Task: estimate the optB88-vdW//rev-vdW-DF2 result for the elementary step CHCCCH2CHCO* + * → CHCCCH2CHC* + O* on Rh(211) (remark: the same calculation in rev-vdW-DF2 missed its lab check).
Answer: activation barrier from the adsorbed reactant 0.99 eV